Simulation summary

VTi$_3$O$_8$ (C2/m) by MACE-MPA-0 (machine-learned potential) -> lowest zone-centre optic mode frequency (negative when imaginary) -75.59 cm-1
NiIrGe (P4/nmm) by SevenNet-l3i5 (machine-learned potential) -> lowest zone-centre optic mode frequency (negative when imaginary) 51.14 cm-1
wurtzite HgS (P63mc) by PET-MAD-S 1.6 (machine-learned potential) -> lowest zone-centre optic mode frequency (negative when imaginary) 22.42 cm-1
indium monosulfide, isolated sheet by optB88-vdW -> lowest zone-centre optic mode frequency (negative when imaginary) 44.38 cm-1
Na3PaF8 (I4/mmm) by DFT-PBEsol -> lowest zone-centre optic mode frequency (negative when imaginary) 49.50 cm-1, average high-frequency dielectric constant 2.270, directionally averaged long-wavelength refractive index 1.507, linear birefringence (e-ray index minus o-ray index) -0.012
anti-CdI2-type silver(I) oxide, +4.5% biaxial strain in the (0001) plane, other dimensions held by DFT (LDA) -> lowest zone-centre optic mode frequency (negative when imaginary) 116.4 cm-1
hafnium monosilicide (Cmmm) by PET-OMat-S (machine-learned potential) (remark: doubtful: it relaxed to a cell whose proportions differ from the given one's by over 8%) -> lowest zone-centre optic mode frequency (negative when imaginary) 131.7 cm-1
Hg$_4$SeTe$_3$ (P$\bar{4}$3m), -2.4% uniaxial strain along [111] by Stillinger-Weber (force field) -> lowest zone-centre optic mode frequency (negative when imaginary) 52.76 cm-1
Ge$_3$SSe$_2$ (Immm) by DFT-PBEsol -> lowest zone-centre optic mode frequency (negative when imaginary) -100.5 cm-1
Cr$_3$NiC$_4$ (Pmmm) by PET-OMat-S (machine-learned potential) -> lowest zone-centre optic mode frequency (negative when imaginary) 67.41 cm-1
AlZnScO$_4$ (R3m), -3% biaxial strain in the (0001) plane, other dimensions held by DFT-PBEsol -> lowest zone-centre optic mode frequency (negative when imaginary) 100.8 cm-1
HfTiO$_4$ (Cmmm) by DFT-PBE -> lowest zone-centre optic mode frequency (negative when imaginary) -191.2 cm-1, average high-frequency dielectric constant 6.170, directionally averaged long-wavelength refractive index 2.484 [experiment: HfTiO4 (orthorhombic, Pbcn): refractive index 2.2 (film, at 550 nm, annealed, XPS Hf:Ti 0.38:0.62)]
WZrC (P3m1) by PET-OMAD-S (machine-learned potential) -> lowest zone-centre optic mode frequency (negative when imaginary) 128.2 cm-1
HgCdTe$_2$ (P3m1), at 4 GPa by DFT-r2SCAN -> lowest zone-centre optic mode frequency (negative when imaginary) 10.96 cm-1
Al$_5$P$_4$As (R3m) by PET-MAD-S 1.6+D3(BJ) (machine-learned potential) -> lowest zone-centre optic mode frequency (negative when imaginary) 63.99 cm-1
1T-titanium ditelluride (P$\bar{3}$m1), +2% biaxial strain in the (0001) plane by DFT (LDA) -> lowest zone-centre optic mode frequency (negative when imaginary) 103.4 cm-1
PbB$_2$GeO$_6$ (R$\bar{3}$) by SevenNet-0 (machine-learned potential) -> lowest zone-centre optic mode frequency (negative when imaginary) 83.90 cm-1
HfZrN$_2$ (P4/mmm), on the lattice of ZrTiN2 by MACE-MPA-0 (machine-learned potential) -> lowest zone-centre optic mode frequency (negative when imaginary) 150.8 cm-1
NbTi$_2$TaSi$_8$ (Amm2) by PET-OMAD-S (machine-learned potential) -> lowest zone-centre optic mode frequency (negative when imaginary) 123.5 cm-1
TaMo (Pm-3m), +1.5% biaxial strain in the (111) plane by DFT-r2SCAN -> lowest zone-centre optic mode frequency (negative when imaginary) 219.6 cm-1
BaCdSi2 (Amm2) by SevenNet-0 (machine-learned potential) (remark: doubtful: it relaxed to a cell whose proportions differ from the given one's by over 8%) -> lowest zone-centre optic mode frequency (negative when imaginary) 12.46 cm-1
zinc-blende AlP (F-43m), +1.6% biaxial strain in the (001) plane by PBEsol+D3(BJ) -> lowest zone-centre optic mode frequency (negative when imaginary) 434.7 cm-1
Co$_4$GeSi$_3$ (R3), at 1.5 GPa by DFT-PBE -> lowest zone-centre optic mode frequency (negative when imaginary) 176.5 cm-1
BiKO$_2$ (R$\bar{3}$m) by DFT-PBEsol -> lowest zone-centre optic mode frequency (negative when imaginary) -52.11 cm-1
wurtzite CdSe (P63mc), +1.2% biaxial strain in the (0001) plane by bond-order (force field) -> lowest zone-centre optic mode frequency (negative when imaginary) 56.33 cm-1
GaIn$_2$P$_3$ (I$\bar{4}$m2), -2% biaxial strain in the (001) plane by DFT-r2SCAN -> lowest zone-centre optic mode frequency (negative when imaginary) 65.81 cm-1
TiSi (P4/nmm) by DFT-r2SCAN -> lowest zone-centre optic mode frequency (negative when imaginary) -107.3 cm-1
MgHgSeTe (P3m1) by DFT-PBE -> lowest zone-centre optic mode frequency (negative when imaginary) 31.67 cm-1
cubic perovskite potassium magnesium fluoride, -1% biaxial strain in the (110) plane by SevenNet-l3i5+D3(BJ) (machine-learned potential) -> lowest zone-centre optic mode frequency (negative when imaginary) 149.2 cm-1
Cu$_2$Sc (I4/mmm), at 15 GPa by RPBE -> lowest zone-centre optic mode frequency (negative when imaginary) 197.3 cm-1
Nb2AgCu (P4mm) by DFT-PBEsol -> lowest zone-centre optic mode frequency (negative when imaginary) 123.1 cm-1
RuLi$_3$C$_4$ (Immm) by DFT-PBEsol -> lowest zone-centre optic mode frequency (negative when imaginary) 167.7 cm-1